DFT results

[DFT (PBEsol)] CeLaZn4 intermetallic [Imm2], biaxially strained by -1.5% in the (001) plane (remark: doubtful): density of states within about 0.2 eV of the Fermi level = 1.524 states/eV per atom, spin polarisation near the Fermi level = 26.11 %